gas-phase ion-pair formation e⁻ + MoCl5(NHMe2) → MoCl4(NHMe2)⁺ + Cl⁻ + e⁻
functional: ωB97M-V//ωB97X-D3(BJ)
remark: not checked against measurements
thermochemical threshold energy at 0 K: 6.37 eV

gas-phase ion-pair formation e⁻ + Hmmp → (CH3)2COH⁺ + CH2OMe⁻ (rearranged) + e⁻, parent molecule: 1-methoxy-2-methyl-2-propanol
functional: ωB97M-V//ωB97X-D3(BJ)
remark: not checked against measurements
thermochemical threshold energy at 0 K: 7.80 eV

gas-phase dissociative electron attachment e⁻ + Ge(CH2SiMe3)Cl3 → GeCl3⁻ + CH2SiMe3
functional: PBE0-D3(BJ)//ωB97X-D3(BJ)
remark: not checked against measurements
thermochemical threshold energy at 0 K: -0.41 eV

dissociative (e,2e) ionization of gas-phase YCl₃(CO) to CO⁺ and neutral YCl₃
functional: CCSD(T)//ωB97X-D3(BJ)
remark: not checked against measurements
thermochemical threshold energy at 0 K: 14.61 eV